DFT results

BiSb3S2Te4 (No. 8), (010) facet, t_film = 6.3 Å by PBE (remark: doubtful: the cells may differ in a second way, such as a distortion that only some of them made, so their differences needn't come from the stated change) => IP 4.25 eV
Ta2O5 (tantalum(V) oxide) (No. 65), (010) facet, t_film = 13.0 Å by PBE => IP 5.58 eV
SnBiSbTe4 (No. 160), nanosheet, 2 layers thick by TPSS (remark: doubtful) => IP 4.87 eV
ZrGeO4 (I-4m2), (100) surface, 5.7 Å film by PBE => IP 6.34 eV